{"formula": "zinc-blende BN", "case": "B-on-N antisite (B_{N}), charge +3, spin 1/2, about C1 symmetry, nucleus: B with 4 N at 1.54 to 1.55 Å, 3.53 Å from the atom with the most spin", "xc": "DD-PBE0 on HSE06 geometries", "remark": "this charge is never the stable one", "isotropic ¹¹B hyperfine coupling a [MHz]": 16.8, "axial ¹¹B hyperfine coupling b (A∥ = a + 2b) [MHz]": 4.10, "quadrupole coupling eQVzz/h of ¹¹B [MHz]": 0.65, "net spin on the atom (in its Voronoi cell) [electrons]": 0.029}
{"formula": "wurtzite AlN", "sg": "P63mc", "case": "B on Al's site next to Sc on Al's site, charge +1, spin 1/2, about Cs symmetry, nucleus: B with 3 N at 1.48 to 1.53 Å, part of the defect, 2.77 Å from the atom with the most spin", "xc": "DD-PBE0 on HSE06 geometries", "isotropic ¹¹B hyperfine coupling a [MHz]": 0.20, "axial ¹¹B hyperfine coupling b (A∥ = a + 2b) [MHz]": 0.67, "quadrupole coupling eQVzz/h of ¹¹B [MHz]": 3.64, "net spin on the atom (in its Voronoi cell) [electrons]": 0.001}